Calculated properties

According to r2SCAN+rVV10, ordered InSb0.25As0.75 (space group Cmcm) has an energy of formation of -0.2 eV per atom.

According to r2SCAN+rVV10, TlO(OH) (space group R3m) has an energy of formation of -0.9 eV per atom.

According to DFT-r2SCAN, Hf8PdZn2Tl2 (space group I4/mmm) has an energy of formation of -0.2 eV per atom.

According to DFT-PBEsol, LaWSbO6 (space group P21/c) has an energy of formation of -2.4 eV per atom.

According to DFT-PBEsol, La2CeYTi2O10 (space group Pm) has an energy of formation of -3.4 eV per atom.

At the vdW-DF3-opt2 level, W18CS35 (space group P3m1) shows an energy of formation of -0.8 eV per atom.

At the DFT-r2SCAN level, Y2MgGeO6 (space group R3) shows an energy of formation of -3.1 eV per atom.

At the revTPSS level, NbZn2Ga (space group P4/mmm) shows an energy of formation of -0.3 eV per atom.

According to r2SCAN+rVV10, ScSbSe3 (space group P21/c) has an energy of formation of -1.1 eV per atom.

According to DFT-r2SCAN, Ag7MnV7SiF48 (space group C2/m) has an energy of formation of -2.6 eV per atom.

According to DFT-r2SCAN, Ti3WGe4Sb2Te2 (space group P4mm) has an energy of formation of -0.3 eV per atom.

According to DFT-r2SCAN, cadmium orthoborate (space group P-1) has an energy of formation of -1.9 eV per atom.

At the r2SCAN+rVV10 level, Rb2Na3InO4 (space group Pnnm) shows an energy of formation of -1.6 eV per atom.

According to r2SCAN+U, SrAg24Ni7F48 (space group P-1) has an energy of formation of -1.6 eV per atom.

At the DFT-r2SCAN level, potassium metaantimonate (space group R-3) shows an energy of formation of -1.8 eV per atom.

According to DFT-r2SCAN, TlYTeSe (space group R3m) has an energy of formation of -1.4 eV per atom.